| crystal | system | theory | remark | segregation energy from the film's middle (negative if favorable) [eV per Ge] |
|---|---|---|---|---|
| unsupported ultrathin film of rutile-phase SnO2 (P42/mnm) consisting of 6 cation planes parallel to (110) | 2×1 cell, bare, doped with 1 Ge for Sn per 43 Å² cell, dopants in the outermost cation layer | r2SCAN on r2SCAN+rVV10 geometries | the same calculation in r2SCAN+rVV10 missed its lab check | -0.158 |